DFT results

Formula & Case & Method & Remark & Result \\
\hline
nitrided SiO2 on Si(110) & Si dangling bond (backed by three Si, a centre of the Pb family) near the interface, 0.8 Å into the Si from interface 1 & HSE06 hybrid DFT & one site in one model; this method failed its lab check & transition level above valence band of amorphous SiO2 (0/-1) 4.44 eV; transition level below conduction band of amorphous SiO2 (0/-1) 3.03 eV \\
C vacancy near the interface of SiO2 on 4H-SiC(1-100) & in 4H-SiC, d = 5.6 Å from interface 1, site CN = 4 (Si) & HSE06 hybrid DFT & one site in one model; not converged with the cell's size; an unsure charge correction; this method missed its lab check & transition level above valence band of amorphous SiO2 (-3/-4) 4.79 eV; transition level below conduction band of amorphous SiO2 (-3/-4) 2.68 eV \\